First-principles data

| compound | system | functional | remark | passivation reaction energy (negative if exothermic) exchanging atoms with rhombohedral Sb and Ge (Fermi level at mid-gap of Ge) [eV] |
|---|---|---|---|---|
| a Ge dangling bond (backed by two Ge and one O) with Sb in place of the Ge near the interface of GeO2 on Ge(001) | 0.8 Å into the Ge from interface 1 | r2SCAN | one site in one model; not checked against measurements | -0.40 |